First-principles data

YCu2Si2 (space group I4/mmm), (101) top surface, current in that plane and perpendicular to [010], single crystal with fully diffuse surfaces by r2SCAN + a Boltzmann size-effect model (remark: not checked against measurements; its bulk resistivity comes from a calculation that missed its lab check) → square-wire resistivity at 295 K (5 nm wide) 36.5 μΩ cm, square-wire resistivity at 295 K (10 nm wide) 23.2 μΩ cm, square-wire resistivity at 295 K (20 nm wide) 16.4 μΩ cm
the (10-13)[1-210] symmetric tilt grain boundary in hcp Os by PBEsol with spin–orbit coupling + Landauer transport (remark: the same calculation in r2SCAN missed its lab check) → specific resistance 0.457 fΩ m², mean electron reflection probability 39.4 %, Landauer conductance per area 0.8621 ×10¹⁵ S/m²
hydrogenated amorphous silicon carbonitride (SiCN:H) with 39% H (modelled as Si36N22C28H54), reaction Si-C + H2 → Si-H + H-C of one molecule with one Si-C bond, at one 1.89 Å bond picked as typical, with the attacked Si bonded to 1 N and 3 C, and the leaving C to 4 Si at angles of 89°, 104° and 132° to the bond by r2SCAN+rVV10 (remark: the glass is a bond-switching model) → zero-point correction to the energy of the molecule beside the bond before it reacts (relative to the free gas and the empty glass) 0.11 eV, zero-point correction to the transition-state energy (relative to the free gas and the empty glass) 0.10 eV, zero-point correction to the reaction energy (from the free gas and the empty glass) 0.28 eV
two H trapped at one O vacancy in amorphous In–Ga–Zn–O with an In:Ga:Zn cation ratio of 3:1:1 by DD-PBE0 (remark: a learned potential made the glass; not checked against measurements; a larger cell would probably lower r2SCAN's barrier at most sites) → standard deviation over sites of the lowest single-hop barrier (charge 0, from two H on metals to H2) 0.22 eV
amorphous In-Ga-Zn-O (In:Ga:Zn = 1:3:6), Zn atom (bonded to 4 O; 2.79 Å from the defect) at interstitial H (charge -1; as a hydroxyl; nearest metals Zn at 2.5 Å, Zn at 2.5 Å, Zn at 2.6 Å, Zn at 2.8 Å and Zn at 3.0 Å) by LAK on r2SCAN geometries (remark: such values missed their lab check; a learned potential made the glass; it may ionize in a larger cell; metals trap two of the electrons, and in HSE06 such forms are almost never as stable as charge +1) → quadrupole coupling C_Q of ⁶⁷Zn 34.3 MHz
silicon (100)-(2×1) surface with one NH2 group and one hydrogen atom per dimer and the groups lined up on one side of the row, band of the antisymmetric N-H stretch of NH2 bonded to Si (2 modes per cell) at the reacting site after the step N-H* + HfCl4 → N-HfCl3* + HCl, simulation cell of 1.2 nm² by rev-vdW-DF2 (remark: the product may have lower forms) → mean length of the stretching bonds 1.022 Å
reaction Mo(C4H6)(CO)3(g) + e⁻ → Mo(C4H6)(CO)2(g) + CO⁺(g) + 2e⁻, ligand: butadiene by ωB97M-V//ωB97X-D3(BJ) (remark: not checked against measurements) → thermochemical threshold energy at 0 K 15.94 eV
orthorhombic HfO2 (space group No. 29), oxygen vacancy (V_O), charge +1, spin 1/2, on the O site with 3 Hf at a mean 2.10 Å, about C1 symmetry, nucleus: Hf with 6 O at 2.03 to 2.18 Å, 3.9 Å from the atom with the most spin by DD-PBE0 on HSE06 geometries (remark: hardly checked against measurements for such a metal; the electron may be partly the host's own; the orbital term is left out, and may be large; the isotropic part lacks core polarization) → isotropic ¹⁷⁷Hf hyperfine coupling a 97.4 MHz, axial ¹⁷⁷Hf hyperfine coupling b (A∥ = a + 2b) 7.94 MHz
the aqueous equilibrium [MoO2(C2H4NO2)(OH)(H2O)] ⇌ [MoO3(C2H4NO2)(H2O)]⁻ + H⁺, ligand, in any protonation state: glycinate by ωB97M-V/C-PCM//B3LYP-D4 with no outer waters and a literature proton hydration energy (remark: the same calculation in ωB97M-V/SMD missed its lab check) → pKa at 25 °C 4.6
4H-SiC, oxygen–aluminum defect pair (O_C–Al_Si), 4H structure, charge state -1, defect point group C1 by RPBE at r2SCAN's lattice (remark: the structure may be metastable in r2SCAN) → mean distance from O to 2 Si neighbours (for the defect's O) 1.752 Å
amorphous oxide of In and Zn in the atomic ratio 1:2, O atom (neighbours Zn at 1.95 Å (which has 4 O), Zn at 1.97 Å (4 O), In at 2.19 Å (6 O), In at 2.30 Å (6 O); 2.44 Å from the defect) at interstitial H (charge 0; as H on metal; nearest metals Zn at 1.7 Å, In at 2.4 Å, Zn at 2.8 Å, In at 2.9 Å and Zn at 3.1 Å) by r2SCAN (remark: a learned potential made the glass; the structure isn't a minimum in HSE06; this form is never the stable one in HSE06) → net s spin on the atom (in its PAW sphere) 0.005 electrons, net p spin on the atom (in its PAW sphere) 0.149 electrons
one added water molecule (whole or as two hydroxyls) in amorphous In-Ga oxide (In:Ga = 3:1), at a site beside a void where it rests at charge 0 as two hydroxyls, with O bonded to Ga at 1.97 Å, In at 2.23 Å, In at 2.63 Å, and O bonded to Ga at 1.91 Å, In at 2.28 Å, Fermi level at the conduction band minimum, against water vapour by HISS (remark: a learned potential made the glass; not checked against measurements, and a related check on crystals missed; without dispersion; one site in one model) → formation energy (charge 0) -1.16 eV
cubic Nb (space group No. 229), substitutional molybdenum impurity (Mo_Nb) by PBEsol on r2SCAN geometries (remark: not checked against measurements) → solution energy (against bulk Mo) -0.21 eV
gaseous CaO, name: calcium monoxide by binary-encounter-Bethe (BEB) theory on Hartree-Fock orbitals with an ωB97M-V threshold (remark: not checked against measurements) → electron-impact ionization rate coefficient (Maxwellian electrons, kT = 2 eV) 2e-15 m³/s, electron-impact ionization rate coefficient (Maxwellian electrons, kT = 3 eV) 8.5e-15 m³/s, electron-impact ionization rate coefficient (Maxwellian electrons, kT = 5 eV) 3.1e-14 m³/s, electron-impact ionization rate coefficient (Maxwellian electrons, kT = 10 eV) 9.5e-14 m³/s
acetylacetone (enol) adsorbed on α-quartz SiO2(0001) with 9.7 geminal silanols per nm², molecularly adsorbed at 0.70 per nm² by r2SCAN+rVV10 → deformation energy of the surface 0.26 eV, deformation energy of the adsorbate 0.02 eV, interaction energy of the deformed adsorbate and surface -0.95 eV, nonlocal dispersion term of the adsorption energy -0.29 eV
monoclinic ZrO2, space group P21/c, with Si on 6.25% and Ti on 6.25% of cation sites, fully relaxed Zr28Si2Ti2O64 supercell, one special quasi-random structure by HSE06 (remark: the monoclinic phase is strongly distorted) → mean static permittivity (at fixed strain) 20.3, lowest principal static permittivity (at fixed strain) 17.1, middle principal static permittivity (at fixed strain) 21.0, highest principal static permittivity (at fixed strain) 22.9